The (110) surface plane of barium sulfide Ba₂S₃ (I4₁md, tetragonal) (4.2 Å thick film) was studied in DFT-HSE06, where its calculated lowest direct bandgap equals 2.804 eV. GeSiCSn (11-20) (R3m, rhombohedral) (3.8 Å thick film) was studied in DFT-r2SCAN, where its EA equals 4.04 eV. Within rSCAN, a neutral vacancy on the carbon sublattice in BaC₂N₂S₂ (C2/c, monoclinic) (28-atom simulation cell, with respect to the elemental phases) (remark: doubtful: it includes the strain energy of another functional's geometry) is found to have a formation energy of 1.95 eV. The (110) surface of AuLiGa (F-43m) (19.1 Å film) was studied in RPBE+D3 (remark: doubtful: it includes the strain energy of another functional's geometry), where its surface energy γ equals 0.94 J m⁻². Within MS2, the (100) surface of HfSi4C5 (I-4) (3.5 Å film) is found to have a work function φ of 4.41 eV. Within PET-OMAD-S (machine-learned potential), the (100) surface of PdAu (P4/nmm) (4.3 Å film) is found to have a surface energy γ of 1.65 J m⁻². The (010) surface of Ga3InN4 (Cm) (8.3 Å film) was studied in DFT-r2SCAN (remark: doubtful: it includes the strain energy of another functional's geometry), where its surface energy γ equals 1.64 J m⁻². BaCd₂CTe (11-20) (P3m1, trigonal) (6.6 Å thick film) was studied in DFT-PBEsol, where its EA equals 3.49 eV. A neutral Mg vacancy (site 1 of 3) in Mg5ZnO6 (C2/m) (24-atom cell, from the pure elements) was studied in DFT-r2SCAN, where its formation energy equals 8.87 eV. Within DFT (LDA), a sheet of TaSnSe4 (P2/m) (1 layer) is found to have a density of states within about 0.2 eV of the Fermi energy of 0.445 states/eV per atom. Within DFT-r2SCAN, a neutral P vacancy (site 2 of 2) in In5P3As2 (Cm) (30-atom cell) is found to have an average outward relaxation of the first-neighbor shell around the defect of -0.247 angstrom and a maximum change in position of a host atom of 0.345 angstrom. Within AM05, oxygen substituting for nitrogen (site 3 of 3) in ordered Hf₀.₂₅Zr₀.₇₅N (Pmmm, orthorhombic) (1/16 substitution) (remark: doubtful: it includes the strain energy of another functional's geometry) is found to have a ΔE_sub of -1.14 eV.